1. bilayer of a-HfO2 on top of a-SiO2, added O atom (bonded to 1 O at 1.44 Å, 1 Si at 1.74 Å and 1 Hf at 2.18 Å; 0.3 Å into the amorphous HfO2 from the interface) at interstitial O (charge 0; 0.3 Å into the amorphous HfO2 from the interface) in a stack: hybrid DFT (HSE06) (remark: one small model of the interface; a lower structure may be missing) q_O (IAO, ground state) -0.44 e